compound & space group & case & functional & remark & result \\
\hline
bare Pt(111) surface & - & reaction MoO2Cl2 → MoO2Cl* + Cl*, lateral cell area: 1.07 nm² & rev-vdW-DF2//r2SCAN+rVV10 & r2SCAN+rVV10 missed its lab check on barriers; a higher saddle may lie on the way; a lower path may exist; its electronic state is in doubt & transition-state energy relative to the separated reactants -1.09 eV \\
gaseous GaMe2I & - & name: iododimethylgallium & binary-encounter-Bethe (BEB) theory on Hartree-Fock orbitals with an ωB97M-V threshold & not checked against measurements & maximum total ionisation cross section by electron impact 14.1 Å²; electron impact energy at maximum σ$_{ion}$ 64 eV \\
bare wurtzite ZnO(10-10) & - & ligand transfer O* + Htfac → O-H* + tfac* (tfac = trifluoroacetylacetonate), which hands tfac to a top Zn atom (originally bonded to 3 O), 1.34 nm² cell & r2SCAN+rVV10 & the saddle covers only a later part of the step; the saddle may be that of another motion & net Bader charge on the reacting Zn atom at the saddle point 1.29 e; net Bader charge on the reacting H atom at the saddle point 0.66 e \\
silicon (100) surface, 2×1 dimer reconstruction, with one hydrogen atom on each dimer atom & - & reaction Si-H* + hexyne → Si-(hexyne·H)* (hexyne = 3-hexyne), lateral cell area: 1.18 nm² & HSE06-D3(BJ)//r2SCAN+rVV10 & not checked against measurements & reaction energy before product desorption, relative to the separated reactants -2.25 eV \\
elementary step Ir(C$_{2}$H$_{4}$)* → Ir* + C$_{2}$H$_{4}$* on the Al/Ir-terminated IrAl(110) slab & - & - & r2SCAN+rVV10//rev-vdW-DF2 & this method puts whole depositions too far uphill & ΔE of reaction with adsorbates at infinite separation 0.42 eV \\
fluorinated ($\bar{1}$11) facet of m-HfO$_{2}$ (θ_F = 18.3 nm⁻²) & - & surface O atom (bonded to 3 Hf; 4.7 Å below the adsorbate-free surface's top heavy atom; one of 3 alike) beside intact adsorbed aniline, surface coverage 0.76 nm⁻² & r2SCAN+rVV10 & the surface is metastable, as it has a lower form; a bond of the surface opens & shortest O–Hf bond 2.04 Å; d$_{max}$(O–Hf) 2.10 Å \\
Zr$_{2}$PdSb$_{3}$ & P$\bar{4}$m2 & r2SCAN-optimized geometry & r²SCAN & - & mean Fermi velocity v$_{F}$ 6.03 ×10⁵ m/s \\
pair of neutral He and Xe atoms in vacuum & - & lowest-lying state found, classical elastic scattering, repulsive part of the interaction, vs. relative kinetic energy & scalar-relativistic Hartree-Fock & the same calculation in r2SCAN missed its lab check on noble gases' repulsion below 80 eV & diffusion cross-section Q⁽¹⁾ at E = 100 eV 2.08 Å²; diffusion cross-section Q⁽¹⁾ at E = 300 eV 1.01 Å²; diffusion cross-section Q⁽¹⁾ at E = 1000 eV 0.390 Å²; diffusion cross-section Q⁽¹⁾ at E = 3000 eV 0.144 Å² \\
breaking of the boron–oxygen bond of B(OH)$_{2}$–OSi(OH)$_{3}$, a molecular model of borosilicate glass, by solvent water with the aid of H$_{2}$SO$_{4}$ & - & 1 M pre-complexed etchant, +3 explicit H2O, associative route & PBE0-D3(BJ)/SMD//B3LYP-D4 & this method missed its lab check; in ωB97M-V/SMD it lies below a neighboring minimum, so is no barrier from that side & Gibbs energy ΔG at 25 °C of transition state 2 (2 hydrogen transfers) referenced to infinitely separated reactants 39.8 kJ/mol \\
GaN(10-10), with one F on each top Ga and one H on each top N & - & surface N atom (bonded to H and 3 Ga; donating an H bond to F; 1.6 Å below the surface's top heavy atom; one of 6 alike) & PBEsol ΔSCF on r2SCAN+rVV10 geometries & its lab check passed, but had no case like this & N 1s core ionization energy (vacuum-level reference, calibrated using one measured peak) 404.77 eV; N 1s CLS relative to the substrate component 0.93 eV \\
TiO$_{2}$ in the rutile structure with Ga on 1 of the Ti sites and H on 1 of the interstitial sites in 16 formula units & - & lowest-energy configuration found, relaxed to zero stress, space group P1, parent rutile axes with a ≤ b & GGA-PBEsol & the same calculation in r2SCAN+rVV10 missed its lab check; the rutile cell can't hold a distortion that may lower it; the cell is polar, so this may be a frozen ferroelectric's response; undoped rutile TiO2 comes out much too soft & frequency of the a-polarised soft phonon 61 cm-1; soft-mode frequency along the b axis 61 cm-1; wavenumber of the soft transverse optical phonon polarised along c 45 cm-1; soft-mode share of the a-axis lattice permittivity 0.11; relative contribution of the soft mode to the lattice dielectric constant along b 0.37; soft-mode fraction of the ionic dielectric constant along c 0.64 \\
stage-1 LiC$_{6}$ & - & r2SCAN-optimized geometry & HSE & - & mean Fermi velocity v$_{F}$ 9.96 ×10⁵ m/s \\
wurtzite Ga0.75Sc0.25N with O on 12.5% of the anion sites and compensating vacancies on 4.17% of the cation sites & - & stress-free, one quasi-random Ga34Sc12N42O6 cell, uniform polarization reversal through the layered hexagonal structure & r2SCAN+rVV10 & - & transition-state cell volume normalised by the number of cation sites 22.98 Å3; c/a (TS) 1.318; calculated band gap (at the transition state) 2.1 eV \\
hydroxylated (0001) surface of α-quartz SiO$_{2}$ with 9.7 geminal silanol groups nm⁻² & - & etch step (*O)2Si(OH)2 + FNO(g) → (*O)2SiF(OH) + OH(NO)(g) (FNO replacing OH), lateral cell area of 1.44 nm² & rev-vdW-DF2//r2SCAN+rVV10 & not checked against measurements & ΔE$_{ads}$ before reaction (negative if bound) -0.23 eV; ΔE$_{r}$ from isolated reactants to desorbed products -0.15 eV; best-site net reaction energy including product desorption, relative to the separated reactants -0.24 eV; reaction energy from the separated reactants to the adsorbed products, before desorption -0.52 eV; energy of the desorbed gaseous product relative to its adsorbed state 0.37 eV \\
SiH$_{3}$CH$_{2}$CHCH$_{2}$* on the Ni-terminated δ-Ni$_{2}$Si(100) surface (axes b < a < c) & - & - & optB88-vdW//rev-vdW-DF2 & the same calculation in rev-vdW-DF2 missed its lab check on binding energies & ΔG of adsorption at 200 °C and a pressure of 10 Pa, harmonic adsorbate model -1.16 eV; ΔG of adsorption at 300 °C and a pressure of 10 Pa, harmonic adsorbate model -0.85 eV; ΔG of adsorption at 400 °C and a pressure of 10 Pa, harmonic adsorbate model -0.55 eV \\
amorphous indium zinc oxide with an atomic In:Zn ratio of 1:2 & - & In atom (neighbours O at 2.14, 2.17, 2.19, 2.24, 2.25 and 2.36 Å; nearest metal In at 3.13 Å; 2.77 Å from the defect) at interstitial H (charge +1; as a hydroxyl; nearest metals Zn at 2.3 Å, Zn at 2.4 Å, In at 2.4 Å, Zn at 2.4 Å and In at 2.8 Å) & LAK ΔSCF on r2SCAN geometries & not checked against measurements; a learned potential made the glass; without the cell's charged background, about 0.2 eV higher per unit of positive charge & In 3d core-level shift (CLS) from the mean In binding energy in the pristine film 0.37 eV \\
amorphous indium zinc oxide with an atomic In:Zn ratio of 1:3 & - & O atom (bonded to 3 In and 1 Zn; 3.25 Å from the defect) at an O vacancy (charge 0; the missing O was bonded to 2 In and 2 Zn; nearest metals In at 1.7 Å, Zn at 2.3 Å, In at 2.5 Å, Zn at 2.6 Å and Zn at 3.1 Å) & LAK on r2SCAN geometries & such values missed their lab check; a learned potential made the glass; it may ionize in a larger cell; includes a lasting rearrangement of the glass; the sign means little, as η is near 1 & ¹⁷O quadrupolar coupling constant C_Q -3.08 MHz \\
2H-WS2 & P63/mmc & Cu on W's site, with the pure elements as reservoirs & HSE & a lower state may be missing; a hybrid suits this metal reservoir poorly; not checked against measurements & charge-state -2 formation energy (E$_{F}$ at the VB maximum) 7.82 eV \\
the reaction SiH3N(CH3)2* → SiH2N(CH3)2* + H* on Si-terminated HfSi(210) (axes b < c < a) & - & - & r2SCAN+rVV10//rev-vdW-DF2 & not checked against measurements & ΔE of reaction with adsorbates at infinite separation -0.25 eV \\
layered hexagonal (held flat) Al0.75Sc0.25N with Ga on 8.33% of the cation sites & - & clamped to the wurtzite phase's (0001) plane at 0% biaxial strain, one quasi-random Al32Sc12Ga4N48 cell & HSE06 on r2SCAN+rVV10 geometries & not checked against measurements & E$_{VBM}$ − E$_{VBM}$(wurtzite film), aligned at the anions 1.44 eV; conduction-band edge referenced to that of the wurtzite film, with anion-site alignment -0.46 eV \\
Ti(C$_{2}$H$_{4}$)Cl$_{3}$* → TiCl$_{3}$* + C$_{2}$H$_{4}$* on Al-terminated Al$_{3}$Ti(110) & - & - & harmonic transition-state theory on r2SCAN+rVV10//rev-vdW-DF2 & the same calculation in rev-vdW-DF2 missed its lab check on barriers & log10 of the rate constant of the forward reaction in s⁻¹ at 200 °C 6.0; log10 of the rate constant of the forward reaction in s⁻¹ at 300 °C 7.3; log10 of the rate constant of the forward reaction in s⁻¹ at 400 °C 8.2 \\
second transition state in the aqueous cleavage of the Si-Si bond of Si(OH)3-SiH3 (a cluster model of silicon) by water & - & 2 further explicit waters, in pure water, associative path; at this point: H transfer & B3LYP-D4/C-PCM & - & length of the Si–Si bond to the leaving group 2.367 Å; unsigned wavenumber of the imaginary mode 443 cm-1 \\
layer of adsorbed C5H5 on an Ir(211) slab & - & simulation cell of 1.82 nm² in the surface plane & r2SCAN+rVV10//rev-vdW-DF2 & not checked against measurements & mean reaction energy per adsorbate for forming the adlayer from CH$_{4}$(g) and H$_{2}$(g), at 0.5 nm⁻² 3.54 eV; mean reaction energy per adsorbate for forming the adlayer from CH$_{4}$(g) and H$_{2}$(g), at 1.1 nm⁻² 3.57 eV; mean reaction energy per adsorbate for forming the adlayer from CH$_{4}$(g) and H$_{2}$(g), at 1.6 nm⁻² 3.72 eV; mean reaction energy per adsorbate for forming the adlayer from CH$_{4}$(g) and H$_{2}$(g), at 2.2 nm⁻² 3.81 eV; mean reaction energy per adsorbate for forming the adlayer from CH$_{4}$(g) and H$_{2}$(g), at 2.7 nm⁻² 4.10 eV; mean reaction energy per adsorbate for forming the adlayer from CH$_{4}$(g) and H$_{2}$(g), at 3.3 nm⁻² 4.42 eV \\
Cu$_{3}$Al & Pmmn & point defect Cu$_{\mathrm{i}}$, with lattice parameters ordered a < b & LAK + defect scattering theory & not checked against measurements; may not be converged with the cell's size; a host atom left its site as it relaxed; another form has nearly the same energy & orientationally averaged specific residual resistivity (dilute limit) 6.27 μΩ cm per at.% \\